DFT results

We ran PET-MAD-S 1.6 (machine-learned potential) on a neutral Cu vacancy in Au4Cu (C2/m) (30-atom cell, Au-rich) (remark: doubtful: it relaxed to a cell whose proportions differ from the given one's by over 8%) and found that its E_f is 0.53 eV. When neutral O at an interstitial site in rhombohedral Sn2Si4CGe5 (R3) (24-site supercell) is calculated with DFT (r2SCAN), the DOS within ~0.4 eV of EF is 0.083 states/eV per atom. When tetragonal YCu4Zn2 (I4/mmm) is calculated with vdW-DF-cx (remark: doubtful: it includes the strain energy of another functional's geometry), the formation enthalpy is -0.24 eV per atom. When K2NaCuF6 (Fm-3m) is calculated with DFT-PBEsol, the a is 8.230 angstrom. In the lab, it shows a = 8.203 Å (cubic elpasolite). We ran DFT (r2SCAN) on tetragonal HfZr2In (P4/mmm) and found that its DOS within ~0.4 eV of EF is 0.854 states/eV per atom. When Nb replacing Hf (site 2 of 4) in trigonal ordered HfS1.25Se0.75 (P3m1) (substituted fraction x = 1/12) is calculated with DFT (LDA) (remark: doubtful: it includes the strain energy of another functional's geometry), the energy of substitution is 1.95 eV. We ran rVV10 on monoclinic TaW3SSe7 (Cm) and found that its DOS within ~0.4 eV of EF is 0.302 states/eV per atom. We ran vdW-DF2 on Zn substituting for Ga (site 2 of 2) in In4Ga3Sb7 (I-4m2) (1 in 6) (remark: doubtful: it includes the strain energy of another functional's geometry) and found that its energy of substitution is 0.19 eV. When spinel magnesium gallate is calculated with SevenNet-l3i5 (machine-learned potential), the longitudinal acoustic velocity (polycrystalline average) is 7.135 km/s, the S-wave velocity of the polycrystalline material is 3.750 km/s and the Debye temperature from elastic wave velocities is 565.0 K. When orthorhombic Pb5Sn3S8 (Pmm2) is calculated with SCAN+rVV10 (remark: doubtful: it includes the strain energy of another functional's geometry), the formation enthalpy is -0.54 eV per atom. We ran hybrid DFT (HSE06) on the (11-20) surface of hexagonal NbAu2 (P6/mmm) (11.6 Å thick) (remark: doubtful: it includes the strain energy of another functional's geometry) and found that its surface energy per unit area is 1.98 J m-2. When an ultrathin sheet of monoclinic In2Ga4Te3Se3 (Cm) (2L) is calculated with r²SCAN+D3(BJ), the average electron effective mass is 0.25 m₀.